Calculated properties

- amorphous Si3N4 with surface densities of 4.3 NH2 and 4.3 NH per nm², Si2Cl6 adsorbed, 1.16 nm² supercell: transition-state theory on ωB97M-V//r2SCAN+rVV10 (remark: not checked against measurements; includes a surface proton's move; one patch of a glass that a learned potential made; the slab has a lower form) Arrhenius activation energy of molecular desorption (250 °C) 1.26 eV, log10 of the rate constant of molecular desorption in s⁻¹ (150 °C) 4.2, log10 of the rate constant of molecular desorption in s⁻¹ (250 °C) 7.0, log10 of the rate constant of molecular desorption in s⁻¹ (350 °C) 9.0, log10 of the rate constant of molecular desorption in s⁻¹ (450 °C) 10.3
- clean (100) surface of TiN, bis(ethylcyclopentadienyl)ruthenium adsorbed on a full inhibitor layer of 1,3-dimethylimidazol-2-ylidene (bound by IMe → C5H7N2* + ½ H2; 3.4 per nm²), 1.78 nm² supercell: transition-state theory on r2SCAN+rVV10 (remark: not checked against measurements; its electronic state is in doubt; with estimated vibrations) Arrhenius activation energy of molecular desorption (250 °C) 0.71 eV, log10 of the prefactor of molecular desorption in s⁻¹ (250 °C) 18.2, log10 of the rate constant of molecular desorption in s⁻¹ (150 °C) 9.7, log10 of the rate constant of molecular desorption in s⁻¹ (250 °C) 11.4, log10 of the rate constant of molecular desorption in s⁻¹ (350 °C) 12.4